First-principles data

Si [Fd-3m], F interstitial at the perfect screw dislocation, Burgers vector 1/2⟨110⟩, line along ⟨110⟩, core structure: glide set, reconstructed with a double period, one defect per 15.4 Å of line
functional: r²SCAN
remark: this method missed its lab check
dislocation binding energy for a Fermi level 0.21 eV above the valence band maximum, positive if attractive: 1.28 eV
dislocation binding energy for a Fermi level 0.57 eV above the valence band maximum, positive if attractive: 1.46 eV

GaAs [F-43m], cadmium on the gallium sublattice at the Ga-core 30° Shockley partial dislocation, Burgers vector 1/6⟨112⟩, line along ⟨110⟩, glide plane (111), core structure: glide set, with its core atoms paired along the line, one defect per 16.0 Å of line
functional: r²SCAN
remark: this method missed its lab check in Si; includes the potential of a charged line, which depends on the cell
dislocation binding energy for a Fermi level 0.18 eV above the valence band maximum, positive if attractive: 0.89 eV
dislocation binding energy for a Fermi level 0.88 eV above the valence band maximum, positive if attractive: 0.22 eV

SiC [P63mc], interstitial B at the C core of the basal 90° Shockley partial, 4H polytype, Burgers vector 1/3⟨1-100⟩, line along ⟨11-20⟩, glide plane (0001), core structure: glide set, with the double-period reconstruction, one defect per 12.3 Å of line
functional: dielectric-dependent r²SCAN hybrid on r²SCAN geometries
remark: the same calculation in r2SCAN missed its lab check in Si; the core shifts or is rebuilt, so it depends on the defects' spacing
segregation energy from the bulk (charge state +1) to the dislocation core (charge state -1), Fermi level at mid-gap, sign chosen so that positive means attraction: 5.49 eV

W [Im-3m], S interstitial at a ⟨100⟩ edge dislocation, Burgers vector ⟨100⟩, line along ⟨011⟩, glide plane (011), one defect per 8.9 Å of line
functional: r²SCAN on PBEsol geometries
remark: this method missed its lab check
E_b to the dislocation, positive if attractive: 8.03 eV

AlN [P6_3mc], scandium on the aluminum sublattice at a threading edge dislocation with b = 1/3⟨11-20⟩, Burgers vector 1/3⟨11-20⟩, line along [0001], glide plane (1-100), core structure: 4 ring, one defect per 10.0 Å of line
functional: HSE06 on r²SCAN geometries
remark: the same calculation in r2SCAN missed its lab check in Si; the clean core has a lower form, which was corrected for
binding energy to the dislocation in charge state 0 (positive = attractive): 2.33 eV

InP [F-43m], manganese on the indium sublattice at the In-core 90° Shockley partial dislocation, Burgers vector 1/6⟨112⟩, line along ⟨110⟩, glide plane (111), core structure: glide set, with the double-period reconstruction, one defect per 16.7 Å of line
functional: r²SCAN
remark: this method missed its lab check in Si
binding energy to the dislocation in charge state 0 (positive = attractive): 0.62 eV

BAs [F-43m], germanium on the arsenic sublattice at the B-core 30° Shockley partial dislocation, Burgers vector 1/6⟨112⟩, line along ⟨110⟩, glide plane (111), core structure: glide set, with its core atoms paired along the line, one defect per 13.5 Å of line
functional: dielectric-dependent r²SCAN hybrid on r²SCAN geometries
remark: the same calculation in r2SCAN missed its lab check in Si; only the best place tried, as it's hardly bound or is repelled; includes the potential of a charged line, which depends on the cell
binding energy to the dislocation in charge state -1 (positive = attractive): -0.05 eV

Ge [Fd-3m], Fe interstitial at the 30° Shockley partial dislocation, Burgers vector 1/6⟨112⟩, line along ⟨110⟩, glide plane (111), core structure: glide set, with its core atoms paired along the line, one defect per 16.1 Å of line
functional: HSE06 on r²SCAN geometries
remark: the same calculation in r2SCAN missed its lab check in Si; an electronic state is unsure
segregation energy from the bulk (charge state +1) to the dislocation core (charge state -1), Fermi level at mid-gap, sign chosen so that positive means attraction: 0.36 eV
binding energy to the dislocation in charge state 0 (positive = attractive): 0.72 eV

Ta [Im-3m], tantalum vacancy at the edge dislocation with b = 1/2⟨111⟩, Burgers vector 1/2⟨111⟩, line along ⟨112⟩, glide plane (110), one defect per 8.0 Å of line
functional: r²SCAN on PBEsol geometries
remark: this method missed its lab check
E_b to the dislocation, positive if attractive: 1.96 eV

AlSb [F-43m], Cd on Al's site at the Sb core of the 30° Shockley partial, Burgers vector 1/6⟨112⟩, line along ⟨110⟩, glide plane (111), core structure: glide set, with its core atoms paired along the line, one defect per 17.5 Å of line
functional: r²SCAN
remark: this method missed its lab check in Si; includes the potential of a charged line, which depends on the cell
binding energy to the dislocation in charge state -1 (positive = attractive): 0.43 eV

AlAs [F-43m], magnesium on the aluminum sublattice at the Al-core 90° Shockley partial dislocation, Burgers vector 1/6⟨112⟩, line along ⟨110⟩, glide plane (111), core structure: glide set, with the double-period reconstruction, one defect per 16.1 Å of line
functional: HSE06 on r²SCAN geometries
remark: the same calculation in r2SCAN missed its lab check in Si; includes the potential of a charged line, which depends on the cell
dislocation binding energy for a Fermi level 0.94 eV above the valence band maximum, positive if attractive: 1.03 eV
dislocation binding energy for a Fermi level 1.68 eV above the valence band maximum, positive if attractive: 0.14 eV

BN [F-43m], As substituting for N at an undissociated screw dislocation, Burgers vector 1/2⟨110⟩, line along ⟨110⟩, lowest core structure found, one defect per 10.2 Å of line
functional: HSE06 on r²SCAN geometries
remark: the same calculation in r2SCAN missed its lab check in Si
binding energy to the dislocation in charge state 0 (positive = attractive): 1.18 eV

GaSb [F-43m], Ge on Sb's site at the Ga core of the 30° Shockley partial, Burgers vector 1/6⟨112⟩, line along ⟨110⟩, glide plane (111), core structure: glide set, with its core atoms paired along the line, one defect per 17.3 Å of line
functional: HSE06 on r²SCAN geometries
remark: the same calculation in r2SCAN missed its lab check in Si; includes the potential of a charged line, which depends on the cell; an electronic state is unsure
dislocation binding energy for a Fermi level 0.1 eV above the valence band maximum, positive if attractive: -0.03 eV
dislocation binding energy for a Fermi level 0.69 eV above the valence band maximum, positive if attractive: -0.05 eV

ZnTe [F-43m], H interstitial at the perfect screw dislocation, Burgers vector 1/2⟨110⟩, line along ⟨110⟩, lowest core structure found, one defect per 17.3 Å of line
functional: r²SCAN
remark: this method missed its lab check in Si
dislocation binding energy for a Fermi level 0.12 eV above the valence band maximum, positive if attractive: 0.91 eV
dislocation binding energy for a Fermi level 1.45 eV above the valence band maximum, positive if attractive: 1.54 eV